Task: estimate the r²SCAN result for LaScAu4In2 [R-3m].
Answer: formation energy -0.73 eV/atom

Task: estimate the r²SCAN result for Ba$_{2}$In$_{3}$Mg$_{6}$ [P-62m, #189].
Answer: number of 5p electrons per barium atom in filled states 6.0, band center ε_5p − E$_{F}$ of occupied Ba states -13.80 eV, number of 5s electrons per indium atom in filled states 1.7, band center ε_5s − E$_{F}$ of occupied In states -5.28 eV, number of 5p electrons per indium atom in filled states 3.5 and band center ε_5p − E$_{F}$ of occupied In states -1.35 eV

Task: estimate the r²SCAN result for BaCuPt [P-6m2, #187].
Answer: atomic volume 24.7 Å³ per atom

Q: What does r2SCAN + SOC give for ordered Cs$_{0.8}$Rb$_{0.2}$Cl [Immm, #71]?
A: The spin splitting of the valence band is 0.00 meV, the VB spin-splitting coefficient α is 0.00 eV Å, the conduction-electron spin splitting is 0.00 meV and the SOC-induced spin-splitting parameter α (conduction band) is 0.00 eV Å.

Task: estimate the r2SCAN+rVV10 result for C$_{5}$H$_{9}$N$_{2}$O$_{8}$Tm [C222$_{1}$, #20].
Answer: number of 2p electrons per carbon atom in filled states 2.0, occupied C 2p band center relative to the valence band maximum -5.56 eV, number of 2p electrons per oxygen atom in filled states 4.7 and occupied O 2p band center relative to the valence band maximum -2.65 eV

Q: What does r²SCAN give for HfTaMnFe [F-43m]?
A: The ω$_{p}$ is 3.03 eV, the √⟨v_F²⟩ is 4.92 ×10⁵ m/s and the ρ$_{0λ}$ product is 28.3 ×10⁻¹⁶ Ω m².

Task: estimate the r²SCAN result for Na2SiH6 [Fm-3m].
Answer: E$_{hull}$ 0.0 meV atom⁻¹, E$_{coh}$ 2.45 eV/atom and mass per unit volume 1.51 g/cm3

Q: What does r²SCAN give for Ca4Ag2ZnIn [R-3m]?
A: The atomic volume is 25.7 Å³ per atom.